Task: estimate the PBE+D3(BJ) result for MoReS4 in Cm, no. 8.
Answer: DOS within ~0.2 eV of EF 0.440 states/eV per atom

Q: What does PBE give for ZnCdO2 in P-4m2, no. 115?
A: The ΔE_mix vs. F-43m ZnO and F-43m CdO is 22.33 meV/atom.